Calculations on silver indium fluoride (AgIn₂F₇) (space group R3̄m, No. 166) (uniaxial strain ∥ [0001]: -2.25%, transverse dimensions constant) with r2SCAN yield a strain energy per atom of 3.907 meV per atom and a σ (uniaxial, tension positive) of -3.527 GPa.